First-principles data

PBEsol+DMFT gives FeB₂ (P6/mmm) (at the lattice parameters of AlB₂) a largest lasting moment of a d shell in the paramagnet of 1.393 μB, a largest instantaneous moment of a d shell of 2.154 μB and a mass enhancement of the quasiparticles of 2.744.